DFT results

At the r2SCAN meta-GGA level, an interstitial Mg atom (Mg_i) in ZB InAs (q = +2) (remark: the host's gap nearly or wholly closes in this functional) shows an on-site force constant of Mg (in any direction) of 5.1 eV/Å².